Calculated properties

We ran r2SCAN on Ir4CuAl3 (Pmmm) and found that its compression modulus is 252 GPa. When Co3Pd2Fe3 (P3m1) is calculated with MACE-MPA-0 (machine-learned potential), the enthalpy of formation is 0.08 eV/atom. When MgRuIrSn (F-43m) is calculated with rSCAN, the atomic volume is 15.5 Å^3/atom. We ran PBEsol on Ti3CoBi (P2_1/m) and found that its lowest zone-center optical phonon frequency (negative if imaginary) is 56.37 1/cm. We ran LDA on Se2Cl (C2/m) and found that its enthalpy of formation is -0.23 eV/atom. When Pd4In3 (I4/mmm) (on the lattice of Ag4In3) is calculated with LDA (remark: doubtful), the N(E) within ~0.2 eV of EF is 0.418 states/eV per atom. We ran PBEsol on TaMo2 (Cmmm) and found that its N(E) within ~0.2 eV of EF is 0.492 states/eV per atom. We ran HSE06 on Ba2TiSnO6 (P4/mmm) (+1.8% shear strain between [001] and [110]) (remark: doubtful) and found that its directional harmonic mean hole mass ⟨1/mh*⟩⁻¹ is 1.110 m_0. When Au4InSb3 (Cmmm) (+1.5% biaxial strain in the (010) plane) is calculated with r2SCAN, the maximum first-shell bond length around gold is 2.908 angstrom and the perpendicular strain ε⊥ along the (010) normal is -0.757 %. We ran MACE-MPA-0 (machine-learned potential) on Zr3Rh3Al2Ga (Amm2) (remark: without LO-TO splitting) and found that its top zone-centre optical mode is 302 1/cm. When Pd3FePt4 (P4/mmm) is calculated with optB88-vdW, the net magnetization is 0.47 μB per atom. When AgCu2S2O10 (C2/m) (-3% uniaxial strain along [010]) is calculated with PBEsol, the refractive index n (λ = 589 nm) is 1.023, the imaginary refractive index (589 nm) is 0.728, the refractive index n (λ = 193 nm) is 2.053 and the imaginary refractive index (193 nm) is 0.223.